Simulation summary

amorphous InGaZnO₄ with a low mass density of 5.53 g cm⁻³, O atom (bonded to 1 In and 2 Ga; 3.11 Å from the defect) at an O vacancy holding one H (charge -1; as H on metal; the missing O was bonded to 1 In and 2 Ga; nearest metals Ga at 1.6 Å, In at 2.3 Å, Ga at 2.6 Å, Zn at 3.5 Å and Ga at 3.5 Å) by HSE06 on r2SCAN geometries (remark: such values missed their lab check; a learned potential made the glass; metals trap two of the electrons, and in HSE06 such forms are almost never as stable as charge +1; includes a lasting rearrangement of the glass) → ¹⁷O quadrupole coupling constant (C_Q) 3.31 MHz